First-principles data

Q: What does r2SCAN+D4 give for Ge2Te (P-3m1)?
A: The volume is 26.4 A^3/atom.

Task: estimate the r2SCAN+U result for NiFe3O5F (Pna21).
Answer: volume 10.7 A^3/atom

Task: estimate the r2SCAN+D4 result for CNSeI (Cmc21).
Answer: magnetic moment 0.00 μB per atom

Q: What does r2SCAN meta-GGA give for Fe2AsSe3 (C2/m)?
A: The bulk modulus K is 129 GPa.

Q: What does r2SCAN+rVV10 give for Ba3CaAu2Bi2 (P42/mcm)?
A: The formation energy from the elements is -0.98 eV atom⁻¹.

Task: estimate the r2SCAN meta-GGA result for LiLa2TaO6 (P21/c).
Answer: volume 12.9 A^3/atom

Task: estimate the r2SCAN+rVV10 result for K2ClF (R-3m).
Answer: magnetic moment 0.00 μB per atom

Q: What does r2SCAN meta-GGA give for antimony orthophosphate (P21/m)?
A: The volume is 14.0 A^3/atom.

Q: What does r2SCAN+rVV10 give for Cs2NaVO4 (P21/m)?
A: The bulk modulus K is 40 GPa.

Task: estimate the r2SCAN meta-GGA result for MgHfPd2Sb2 (I-42d).
Answer: magnetic moment 0.00 μB per atom

Task: estimate the r2SCAN meta-GGA result for ThMnCoSb2 (I4/mmm).
Answer: ρ 9.27 g/cm3, formation energy with respect to competing phases 200 meV atom⁻¹, energy of cohesion 4.21 eV atom⁻¹ and DOS(EF) 0.35 per eV per atom

Q: What does r2SCAN meta-GGA give for KPt2Si2 (I4/mmm)?
A: The formation energy from the elements is -0.54 eV atom⁻¹.